DFT results

YRuGaSb3 [P4/nmm] by r²SCAN+rVV10 → enthalpy of formation -0.48 eV atom⁻¹
Be37Si5P26 [C222] by r²SCAN → modulus of elasticity in shear 77 GPa, Young's modulus (Y) 182 GPa
Nb3GaC [Cmcm] by r²SCAN → modulus of elasticity in shear 99 GPa, Young's modulus (Y) 256 GPa
Mg2CoO4 [Fd-3m] by r²SCAN+U → magnetic moment 0.00 Bohr magnetons per atom